| Compound | Space group | System | Method | Remark | Result |
|---|---|---|---|---|---|
| hexagonal AlB3O6 | P63/m, #176 | - | r2SCAN meta-GGA | - | static dielectric constant 4.5 |
| MnAg3 | I4/mmm | (116) surface | r2SCAN meta-GGA | - | work function φ 4.24 eV |
| MgPdSn | F-43m | (111) surface | DFT (PBEsol) | - | surface energy γ 0.94 J/m2 |
| Ca3Bi2Te6 | R-3m | - | phonons at Γ and the response to a field (r2SCAN+rVV10) | - | DC dielectric constant specified in the AMSET settings 28.0; effective polar optical phonon energy 17 meV |
| tetragonal ZnSb2 | P41212, #92 | - | r2SCAN meta-GGA | - | density ρ 5.49 g/cm³; formation energy ΔEcp relative to the most competing phases 8 meV/atom; cohesive energy 2.28 eV atom⁻¹ |
| monoclinic CsIr5S8 | C2/m, #12 | temperature: 600, bands: hse06, carriers: holes, doping: 19 | AMSET without the carriers' screening of phonons (r2SCAN's bands fitted to HSE06's, with spin-orbit coupling) | - | AMSET-predicted Seebeck coefficient α at nh = 10¹⁹ cm⁻³ and T = 600 K 583 uV/K; p-type PF_max (AMSET, 600 K) 15.3 μW/(cm K²); peak thermoelectric power factor (PF) for holes along the most favorable axis calculated with AMSET at 600 K 29.5 μW/(cm K²); AMSET p-type PF_best/PF_worst at 600 K and the optimal doping for the best axis 6.7; p-type zT_max at 600 K for an assumed κ_lat 0.71 |
| Cu2CdSnSe3S | Cm | - | r2SCAN meta-GGA | without scattering by electrons | κ_lat along the a axis at 300 K from the phonon Boltzmann equation in r2SCAN 5.38 W/(m·K); lattice contribution to the thermal conductivity along b at 300 K (Boltzmann transport, r2SCAN meta-GGA) 4.71 W/(m·K); lattice thermal conductivity κL in the c direction at 300 K from the phonon BTE with the r2SCAN functional 4.86 W/(m·K); κL (avg., isotopically pure, 300 K, r2SCAN-BTE) 4.89 W/(m·K); r2SCAN-BTE phonon thermal conductivity at 300 K, maximised over all directions 5.39 W/(m·K) |
| Tb2CoGeO6 | R-3 | - | HSE06 hybrid DFT | 4f levels left out | theoretical bandgap 4.17 eV |